First-principles data

A hafnium atom occupying a titanium lattice site (14-fold site) in Ti<sub>5</sub>Si<sub>4</sub> (space group P4<sub>1</sub>2<sub>1</sub>2, No. 92) (1 out of 20) was studied in r²SCAN+SOC (remark: doubtful: it includes the strain energy of another functional's geometry), where its substitutional energy equals 0.46 eV.